DFT results

* Mg2RuCu (P4/mmm, No. 123), +1% biaxial strain in the (110) plane: HSE06 hybrid DFT DOS within ~0.2 eV of EF 0.314 states/eV per atom, average electron speed at the Fermi level 5.901 10⁵ m/s, E_strain 1.662 meV atom⁻¹, avg. in-plane stress (+ = tension) 1.768 GPa
* cadmium cyanamide (R-3m, No. 166), +1.2% shear strain between [11-20] and [0001]: DFT-LDA E_strain 0.032 meV atom⁻¹, shear stress component 0.054 GPa